Simulation summary

Compound & Symmetry & Theory & Result & expt. \\
\hline
YVH$_{6}$ & C2/m & r²SCAN & crystal density 3.75 g/cc; signed distance to the hull of all other phases (positive above) 142 meV atom⁻¹; E$_{coh}$ per atom 3.17 eV/atom; density of states at the Fermi level 0.04 per eV per atom & - \\
MgAl$_{2}$O$_{4}$ & R$\bar{3}$ & r²SCAN & crystal density 2.78 g/cc; signed distance to the hull of all other phases (positive above) 50 meV atom⁻¹; E$_{coh}$ per atom 6.10 eV/atom & MgAl2O4 (Fd-3m): cohesive energy 6.101 eV per atom; MgAl2O4 (spinel, Fd-3m): density 3.58 g/cm³ (transparent ceramic) \\
Zr$_{3}$V$_{2}$Sn$_{3}$ & P6$_{3}$/mcm & r²SCAN & crystal density 7.44 g/cc; signed distance to the hull of all other phases (positive above) 32 meV atom⁻¹; E$_{coh}$ per atom 4.98 eV/atom; density of states at the Fermi level 0.36 per eV per atom & - \\
TaMnCo4 & P3m1 & r²SCAN & crystal density 10.49 g/cc; signed distance to the hull of all other phases (positive above) 90 meV atom⁻¹; E$_{coh}$ per atom 5.12 eV/atom; density of states at the Fermi level 0.73 per eV per atom & - \\
BaSrMgWN₄ & P2₁/m, No. 11 & r²SCAN & crystal density 6.26 g/cc; signed distance to the hull of all other phases (positive above) 5 meV atom⁻¹; E$_{coh}$ per atom 5.23 eV/atom & - \\
B$_{3}$N$_{3}$H$_{2}$ & Pmmn & r²SCAN+rVV10 & crystal density 1.76 g/cc; signed distance to the hull of all other phases (positive above) 75 meV atom⁻¹; E$_{coh}$ per atom 5.73 eV/atom & - \\
Mg4Ag3AuSb4 & I-4c2 & r²SCAN+rVV10 & crystal density 6.93 g/cc; signed distance to the hull of all other phases (positive above) 36 meV atom⁻¹; E$_{coh}$ per atom 2.93 eV/atom & - \\
Cs$_{2}$LaS$_{2}$ & R$\bar{3}$m & vdW-DF3-opt2 & crystal density 3.81 g/cc; signed distance to the hull of all other phases (positive above) 32 meV atom⁻¹; density of states at the Fermi level 0.51 per eV per atom & - \\